{"formula": "amorphous Al2O3 bearing 7.2 OH groups per square nanometer", "case": "Zr atom (bonded to 4 N, and to O of the surface) of intact adsorbed Zr(NMe2)4, at a coverage of 0.45/nm²", "xc": "r2SCAN+rVV10", "remark": "one small patch, and a learned potential made the glass; the surface is metastable, as it has a lower form; at best metastable, as a reacted form is lower", "shortest bond length Zr-N [Å]": 2.04, "longest bond length Zr-N [Å]": 2.32, "bond length Zr-O (to the surface) [Å]": 2.55, "height above the adsorbate-free surface's top heavy atom [Å]": 1.2}
{"formula": "fluorinated monoclinic HfO2(-111) surface (18.3 F/nm²)", "case": "Zr atom (bonded to 3 N and 5 C, and to F of the surface) of intact adsorbed ZrCp(NMe2)3, at a coverage of 0.76/nm²", "xc": "r2SCAN+rVV10", "remark": "the surface is metastable, as it has a lower form; partly dissociated, with a bond stretched by over 18%; a bond of the surface opens", "shortest bond length Zr-N [Å]": 2.02, "longest bond length Zr-N [Å]": 2.46, "shortest bond length Zr-C [Å]": 2.51, "longest bond length Zr-C [Å]": 2.54, "bond length Zr-F (to the surface) [Å]": 2.63, "height above the adsorbate-free surface's top heavy atom [Å]": 2.6}